With HSE06 + spin-orbit coupling, we obtain for SrCd2Sb2 (space group #164) a thermopower S (undoped, T = 300 K) of -235 μV/K, a thermopower S (undoped, T = 600 K) of -173 μV/K and a thermopower S (undoped, T = 900 K) of -126 μV/K. Calculations on La4O4S3 (space group #38) with r2SCAN yield a high-frequency relative permittivity of 5.35, a lattice contribution to the static dielectric constant of 12.5, an optical refractive index of 2.31, a double refraction of 0.382, a sub-gap reflectivity R of 0.157 and an electronic polarizability α_e of 31.2 Å³ per formula unit. Calculations on C10H8AgClN2 (space group #15) with r2SCAN + spin-orbit coupling yield an intrinsic conductivity per unit relaxation time (σ/τ) along the best-conducting principal axis at T = 900 K of 0.0023 ×10¹⁸ per Ω m s, an undoped electrical conductivity over relaxation time along the second principal axis at 900 K of 6.6e-05 ×10¹⁸ per Ω m s and an undoped electrical conductivity over relaxation time along the third principal axis at 900 K of 2.6e-05 ×10¹⁸ per Ω m s. With r2SCAN, we obtain for BaSmCuS3 (space group #63) an average volume per atom of 23.9 Å^3/atom. Calculations on ordered Mg0.75Hg0.25S (space group #31) with r2SCAN yield an effective e_33 along the optimum direction of 0.50 C/m2, a largest longitudinal piezoelectric modulus d of 9.9 pC/N, a maximum shear piezoelectric coefficient d of 14.7 pC/N, a magnitude of the hydrostatic piezoelectric coefficient d_h of 0.3 pC/N, a max. longitudinal piezo voltage constant g of 116 mV m/N and a largest squared thickness coupling factor of 3.4 %. Calculations on SrAuIn3 (space group #107) with r2SCAN yield an electron-phonon coupling parameter λ_ep of 0.44, a share of the total EPC constant due to the three lowest-frequency phonon branches of 39 %, a SC transition temperature (Tc) of 0.29 K, a T_c (anisotropic) of 0.30 K, a McMillan superconducting critical temperature of 0.35 K and a superconducting transition temperature from the Allen–Dynes formula of 0.35 K. With r2SCAN+rVV10, we obtain for CsYZnTe3 (space group #63) a calculated electronic band gap of 1.73 eV. Calculations on NaCl-type TlBr with r2SCAN+rVV10 yield a high-frequency edge of the phonon DOS of 115 1/cm, a zone-center wavenumber ν_LO of the highest longitudinal mode of 115 1/cm, a ⟨ω_ph⟩ of 55 1/cm, a Debye temp. (from avg. phonon frequency) of 106 K, a widest gap in the phonon density of states of 0 1/cm and a zero-point vibrational energy of 10.3 meV atom⁻¹. When TlBr (Pm-3m) is measured, the zone-centre LO phonon is 101 cm⁻¹ (infrared reflectivity oscillator fit). When TlBr (cubic, Pm-3m) is measured, the Debye temperature is 116 K (single crystal). Calculations on Ba2ZrTe2S2 (space group #139) (at 300 K) with r2SCAN+rVV10 yield a median speed of the phonons responsible for heat conduction along the hardest heat-flow direction of 1.7 km/s and a κ-weighted median phonon lifetime for transport along the least conductive direction of 16 ps. With HSE06 + spin-orbit coupling, we obtain for valence-band holes in BaYCuSeS2 (space group #63) a peak τ-scaled power factor σS²/τ at 300 K of 7.7 ×10¹⁰ W/(m K² s), a peak τ-scaled power factor σS²/τ at 600 K of 20 ×10¹⁰ W/(m K² s) and a peak τ-scaled power factor σS²/τ at 900 K of 31 ×10¹⁰ W/(m K² s). Calculations on Mn2RhSe4 (space group Cm) with r2SCAN (remark: without LO-TO splitting) yield a maximum zone-center phonon frequency (no LO-TO splitting) of 241 1/cm. With r2SCAN + spin-orbit coupling, we obtain for holes in SrP2O6 (space group P21/c) (remark: The holes are so heavy that they may hop rather than move in bands, which the calculation assumes) a 600 K Seebeck coefficient when doped to 1e+18 carriers per cubic centimeter of 804 μV/K, a 600 K Seebeck coefficient when doped to 1e+19 carriers per cubic centimeter of 605 μV/K, a 600 K Seebeck coefficient when doped to 1e+20 carriers per cubic centimeter of 407 μV/K and a 600 K Seebeck coefficient when doped to 1e+21 carriers per cubic centimeter of 208 μV/K.